Calculated properties

KMgCl₃ (potassium magnesium trichloride) (Pnma, no. 62) by HSE06 → calculated band gap 6.27 eV
Al₄SnSb₂Te (I4̄2m, no. 121) by r2SCAN+rVV10 → formation energy -0.19 eV per atom
orthorhombic dicalcium stannide by r²SCAN → volume 31.9 Å³ per atom
FeBe₈Ge₃Si₄P₁₆ (I4̄, no. 82) by r²SCAN → formation energy -0.34 eV per atom
AgAsS (Pnma, no. 62) by r²SCAN → shear modulus 13 GPa, Young's modulus 36 GPa
ZrSi₂O₆ (C2/c, no. 15) by r²SCAN → bulk modulus 87 GPa
NiPd₇ (Fm3̄m, no. 225) by r²SCAN → density 11.48 g/cm³
ordered Hf₀.₁₂₅Zr₀.₈₇₅Mo₂O₈ (C2/m, no. 12) by rev-vdW-DF2 → density 4.01 g/cm³, energy above competing phases 13 meV/atom
Nd₃Ru₂B₂N₃ (I4/mmm, no. 139), neutral nitrogen vacancy, at the N-rich extreme by r²SCAN → formation energy 2.89 eV
SnIrSe (Pbca), against: InP by G0W0 from r2SCAN → calculated band gap by G0W0 1.10 eV
MgMnSi₂O₆ (C2/c, no. 15) by r2SCAN+U → density 3.36 g/cm³, energy above competing phases 33 meV/atom [measured: MgMnSi2O6 (kanoite, P21/c): density = 3.6 g/cm³ (calculated from X-ray cell, natural Mn1.02Mg0.88Fe0.10)]
DyNi₄₇Cu₁₆ (I4/mmm, no. 139) by r²SCAN → volume 10.9 Å³ per atom
Li₃Ba₂TaN₄ (C2/c, no. 15) by r2SCAN+rVV10 → bulk modulus 68 GPa
ZrFeP (Pnma, no. 62) by r²SCAN → volume 14.6 Å³ per atom
DyAgTe₂ (P4̄2₁m, no. 113) by HSE06 with spin-orbit coupling where it matters, at 300 K (remark: without spin-orbit coupling) → density-of-states mass of the holes in HSE06 0.40 mₑ
CsVN₂ (Fd3̄m, no. 227) by HSE06 → calculated least direct gap 1.28 eV, calculated band gap with spin-orbit coupling 1.25 eV
ZrTi3 (P63/mmc), (11-22) surface by PBEsol → work function 3.41 eV
Na₂Sb₄O₁₁ (R3̄c, no. 167) by HSE06 → calculated band gap 2.84 eV
La₃Si₂O (C2/c, no. 15) by r2SCAN+rVV10 → net magnetic moment 0.00 μB per atom
ZnGaPS (R3m, no. 160), carbon substitutional on phosphorus by the study of a defect (r2SCAN, against HSE06's band edges) → defect's formation energy in mid-gap, under the growth that favours it 1.23 eV
La₂H₄Se (P3̄m1, no. 164) by DD-RSH-CAM with spin-orbit coupling → calculated band gap 1.17 eV
CuIn₂S₃I (Cm, no. 8) by HSE06 → formation energy -0.61 eV per atom
La₃₂PN₃₁ (P4mm, no. 99) by r2SCANh → formation energy -1.54 eV per atom
Ti₄MoC₄ (I4/m, no. 87), interstitial boron by r²SCAN → binding energy of one added B atom 1.41 eV, volume that one added B atom takes up 3.9 Å³, change of the cell's net moment with one B atom added 0.00 μB
Pr2PtZn (Fm-3m) by r²SCAN → bulk modulus 77 GPa
2H-CuAlO2 (P63/mmc), neutral O vacancy, O-rich by r²SCAN → formation energy 6.14 eV
Ba₂AlGe₂ (C2/m, no. 12) by r²SCAN (remark: the magnetic order is undecided) → net magnetic moment 0.06 μB per atom
BaGaN (Cmcm), neutral N vacancy, N-rich by r²SCAN → formation energy 0.80 eV
Hg₇Cd₈ReTe₈S₈ (P1, no. 1) by r2SCAN+rVV10 → bulk modulus 45 GPa
La₂₇Ir₁₇Ga (P1, no. 1) by r²SCAN (remark: the magnetic order is undecided) → largest atomic moment 0.03 μB, magnetisation 0.02 T, size of the spin polarisation at Fermi level 7 %
AuGeI5 (C2/c) by r2SCAN+rVV10 → volume 42.7 Å³ per atom
Cu₈Ga₇TcO₁₆ (P1, no. 1) by HSE06 → calculated band gap 0.50 eV